Calculated properties

MS-PBEl gives CuAu-I-type PtMn (biaxially strained by +3% in the (100) plane, cell otherwise fixed) a largest atomic spin magnetic moment of 3.922 μB. In experiments on unstrained PtMn (tetragonal, P4/mmm), the ordered moment is 4.3 μB (for Mn, 290 K).
DFT-PBEsol predicts that Na$_{2}$OsCl$_{6}$ (R-3) ((0001) plane strained biaxially by -1.5%) has a largest atomic spin magnetic moment of 1.459 μB.
hybrid DFT (HSE06) predicts that anhydrous copper nitroprusside (FeCuC$_{5}$N$_{6}$O) ((110) plane strained biaxially by +0.8%) has a largest atomic spin magnetic moment of 0.775 μB, a ΔE vs. the undeformed cell of 0.427 meV per atom and a mean in-plane stress σ$_{∥}$ (positive = tensile) of 0.667 GPa.
r2SCAN+rVV10 predicts that Ca$_{2}$VO$_{4}$ (Pbam) (in the ferromagnetic phase) has a largest atomic spin magnetic moment of 1.001 μB.
hybrid DFT (HSE06) gives IrCr$_{2}$SbO$_{8}$ (Cmmm) (remark: doubtful) a largest atomic spin magnetic moment of 2.797 μB.
DFT (r2SCAN) predicts that Fe (Fm-3m) (+0.5% uniaxial strain along [111]) (remark: doubtful) has a largest atomic spin magnetic moment of 2.940 μB, a ΔE vs. the undeformed cell of 0.456 meV per atom and a σ (uniaxial, tension positive) of 0.973 GPa. As measured, unstrained Fe (γ (fcc), Fm-3m) has an ordered moment of 0.7 μB (for Fe, approximate, metastable γ-Fe at low temperature).
DFT-PBEsol gives NaTbSe2 (R-3m) (-3% biaxial strain in the (11-20) plane) a largest atomic spin magnetic moment of 5.759 μB, a ΔE vs. the undeformed cell of 12.66 meV per atom and a mean in-plane stress σ$_{∥}$ (positive = tensile) of -2.758 GPa.
DFT (r2SCAN) gives Sr2CrTaO6 (P4/mbm) (remark: not the ground state) a largest atomic spin magnetic moment of 2.750 μB, a median photon energy hν for optical transitions of 7.540 eV and a ΔE relative to the I4/m configuration of 34.77 meV per atom.